Calculations on a regular Si-Si bond with added 2 F (charge 0; 1.3 Å into the Si from the interface; nearest its centre are Si at 1.1 Å, F at 1.2 Å and O at 1.9 Å) in a stack of model of the nitrided Si(001)–SiO2 interface with PBEsol on HSE06 geometries (remark: atoms' shifts narrowly missed their lab check; one small model of the interface) yield an initial-state Si 2p binding-energy shift caused by the defect (one atom 1.1 Å from the defect's centre) of 0.53 eV, an initial-state O 1s binding-energy shift caused by the defect (one atom 1.9 Å from the defect's centre) of -0.11 eV, an initial-state Si 2p binding-energy shift caused by the defect (one atom 2.5 Å from the defect's centre, the lower in value of 2 sorts there) of -0.10 eV, an initial-state Si 2p binding-energy shift caused by the defect (one atom 2.5 Å from the defect's centre, the higher in value of 2 sorts there) of -0.01 eV, an initial-state Si 2p binding-energy shift caused by the defect (one atom 2.8 Å from the defect's centre) of 0.61 eV and an initial-state O 1s binding-energy shift caused by the defect (one atom 3.1 Å from the defect's centre) of -0.02 eV.